Calculated properties

HSEsol gives rhombohedral MoAl5 [R32] a calculated VBM–CBM gap of 0.00 eV. HSE gives monoclinic lead zirconate [P21/m] a calculated VBM–CBM gap of 3.90 eV. r²SCAN gives tetragonal Mn2HgS2Te [I-4m2] (remark: not the ground state) a magnetization M of 1.67 μ_B/atom. r²SCAN gives monoclinic InGaAl8As4Sb6 [Pm] a cell volume per atom of 27.2 Å³ per atom.